Calculated properties

compound; system; method; shortest Ni-Cu distance from the solute [Å]; Bader charge of the Ni solute [e]; Voronoi volume of the Ni solute [Å³]
Ni at a Σ = 13 (431)[-111] symmetric tilt GB in face-centred cubic Cu; lowest-energy site, one solute atom per 0.98 nm²; r2SCAN meta-GGA; 2.42; -0.09; 11.1